Calculations on Ba₂Mg₅Ga₃ (Ibam) with r2SCAN yield a Ba 5d partial density of states at the Fermi level per eV per Ba atom of 0.91, a Ga 4s partial density of states at the Fermi level per eV per Ga atom of 0.031 and a Ga 4p partial density of states at the Fermi level per eV per Ga atom of 1.02.

Calculations on Rb₂SeO₄ (Pnma) with HSE06 yield a calculated smallest valence-to-conduction band separation at the same k-point of 5.97 eV and a calculated electronic band gap E_g with SOC included of 5.97 eV.